{"formula": "gaseous GaCl2(OPh)", "case": "name: dichloro(phenoxo)gallium", "xc": "B2GP-PLYP-D3(BJ)//ωB97X-D3(BJ)", "remark": "not checked against measurements", "vertical ionisation energy (VIE) [eV]": 8.73, "first adiabatic ionization energy [eV]": 8.28, "vertical EA [eV]": 0.34, "electron affinity E(optimized neutral) − E(optimized anion) [eV]": 1.85, "anion vertical detachment energy [eV]": 3.42}
{"formula": "gaseous AlH2F", "case": "name: fluorodihydridoaluminium", "xc": "r2SCAN-D4//ωB97X-D3(BJ)", "remark": "this method's mean absolute error is over its lab check's limit", "vertical ionisation energy (VIE) [eV]": 11.27}
{"formula": "gaseous Rh(hfac)(CO)", "case": "name: carbonyl(hexafluoroacetylacetonato)rhodium", "xc": "PBE0-D3(BJ)//ωB97X-D3(BJ)", "remark": "not checked against measurements", "vertical ionisation energy (VIE) [eV]": 8.53, "first adiabatic ionization energy [eV]": 8.36, "vertical EA [eV]": 1.97, "electron affinity E(optimized neutral) − E(optimized anion) [eV]": 2.35, "anion vertical detachment energy [eV]": 2.88}
{"formula": "gaseous GeMe3(NSi2H6)", "case": "name: (disilylamino)trimethylgermane", "xc": "PBE0-D3(BJ)//ωB97X-D3(BJ)", "remark": "not checked against measurements", "vertical ionisation energy (VIE) [eV]": 8.67, "first adiabatic ionization energy [eV]": 8.26}